formula	case	method	calculated energy gap [eV]
Pt2ZnGe2	(11-20) film, about 9 Å thick (on the ordered crystal's own axes)	HSE06	0.0